NaSr₂AmTi₄O₁₂ (space group P-42m) by DFT-r2SCAN -> μ_0M_s 0.30 T
Cu₂MnTi₃(PO₄)₆ (space group P1) by r2SCAN+U -> μ_0M_s 0.026 T, Fermi-level spin polarization -95 %
Li₄Mn₃Sb(PO₄)₄ (space group P1) by r2SCAN+U -> μ_0M_s 0.14 T
Na₆CuF₁₂ (space group R-3) by DFT-r2SCAN -> μ_0M_s 0.24 T